Compound	Symmetry	Method	Result
In4GaBi	P4/mmm	r2SCAN meta-GGA	worst-axis resistivity scaling figure of merit ρ0 × λ 10.2 ×10⁻¹⁶ Ω m²
CrRu3P2	Pmc21	r2SCAN meta-GGA	worst-axis resistivity scaling figure of merit ρ0 × λ 49.2 ×10⁻¹⁶ Ω m²
Ca2Sc4Bi3O2	I4/mmm	r2SCAN meta-GGA	worst-axis resistivity scaling figure of merit ρ0 × λ 516 ×10⁻¹⁶ Ω m²
Sr2AgZn	P4/mmm	r2SCAN meta-GGA	worst-axis resistivity scaling figure of merit ρ0 × λ 12.8 ×10⁻¹⁶ Ω m²
Y4GeSeS2	P2/m	r2SCAN meta-GGA	worst-axis resistivity scaling figure of merit ρ0 × λ 22.7 ×10⁻¹⁶ Ω m²
Nb2Se3S	P-6m2	r2SCAN+rVV10	worst-axis resistivity scaling figure of merit ρ0 × λ 135 ×10⁻¹⁶ Ω m²; current spin polarization 33 %
Ba2Mg16In	R3m	r2SCAN meta-GGA	worst-axis resistivity scaling figure of merit ρ0 × λ 30.0 ×10⁻¹⁶ Ω m²
CaLa3Zn4	P4/mmm	r2SCAN meta-GGA	worst-axis resistivity scaling figure of merit ρ0 × λ 20.4 ×10⁻¹⁶ Ω m²; current spin polarization 1 %
ordered NiSe0.5S0.5	Cmm2	r2SCAN meta-GGA	worst-axis resistivity scaling figure of merit ρ0 × λ 13.2 ×10⁻¹⁶ Ω m²
TiPt12In3	P4/mmm	r2SCAN meta-GGA	worst-axis resistivity scaling figure of merit ρ0 × λ 19.9 ×10⁻¹⁶ Ω m²
Ni2Pd3Zn	Cmmm	r2SCAN meta-GGA	worst-axis resistivity scaling figure of merit ρ0 × λ 17.0 ×10⁻¹⁶ Ω m²; current spin polarization 58 %
Y3Ni2Sn3	Cmcm	r2SCAN meta-GGA	worst-axis resistivity scaling figure of merit ρ0 × λ 47.2 ×10⁻¹⁶ Ω m²